* potassium hafnium oxide (K2Hf2O5) (space group Pnna): DFT (r2SCAN) distance to the next valence band 0.00 eV
* Na4HgP2 (space group R-3m): r2SCAN+rVV10 distance to the next valence band 0.00 eV
* CsPbYO3 (space group P21/m): r2SCAN+rVV10 distance to the next valence band 0.20 eV
* francium cadmium sulfide (Fr2Cd2S3) (space group C2/m): r2SCAN+rVV10 distance to the next valence band 0.29 eV
* magnesium selenide (MgSe2) (space group C2/m): r2SCAN+rVV10 distance to the next valence band 0.59 eV
* V2Ir2GeSi (space group Pm): DFT (r2SCAN) distance to the next valence band 0.00 eV
* potassium calcium tantalum sulfide (KCaTaS4) (space group P2_1/m): r2SCAN+rVV10 distance to the next valence band 0.03 eV
* Li2BaAsH (space group Cmcm): DFT (r2SCAN) distance to the next valence band 0.09 eV
* KSO2Cl (space group P21): DFT (r2SCAN) distance to the next valence band 0.00 eV
* K4PtP2S8 (space group P-1): r2SCAN+rVV10 distance to the next valence band 0.01 eV
* C8H9NO3 (space group P-1): r2SCAN+rVV10 distance to the next valence band 0.01 eV
* wolframite-type magnesium tungstate: DFT (r2SCAN) distance to the next valence band 0.00 eV
* rubidium metatitanate (Rb2TiO3) (space group Cmce): DFT (r2SCAN) distance to the next valence band 0.00 eV
* RbBiCr4O14 (space group P21/c): DFT (r2SCAN) distance to the next valence band 0.00 eV
* magnesium beryllium tin phosphide (MgBeSn2P4) (space group I-4): DFT (r2SCAN) distance to the next valence band 0.00 eV
* CoGa2IO8 (space group Cmmm): DFT (r2SCAN) distance to the next valence band 0.43 eV